Computed values

ωB97X-D3(BJ) run on gaseous Cu(dmae)2⁺, singlet, cation of: bis(2-dimethylaminoethoxo)copper finished: Hirshfeld atomic charge of Cu = 0.68 e, Hirshfeld charge on each 2-dimethylaminoethoxo ligand = 0.16 e